{"formula": "Sr2FeNiO6", "sg": "Fm-3m", "xc": "PBEsol", "D(E) averaged from about 0.4 eV below to about 0.4 eV above EF [states/eV per atom]": 0.564, "maximum local spin moment [μ_B]": 2.465}
{"formula": "L21 TiFe2Al", "case": "neutral antisite Al on the Fe sublattice (AlFe), calculated in a cell of 32 atoms", "xc": "PBEsol", "average outward relaxation of the first-neighbor shell around the defect [angstrom]": 0.087, "maximum change in position of a host atom [angstrom]": 0.097}
{"formula": "SrCa4Au2", "sg": "P21/m", "xc": "HSE06", "remark": "doubtful: it includes the strain energy of another functional's geometry", "formation energy per atom [eV atom⁻¹]": -0.45}
{"formula": "Pt3SeS5", "sg": "Cm", "case": "sheet, 2 layers", "xc": "N12-SX", "calculated energy gap [eV]": 1.94}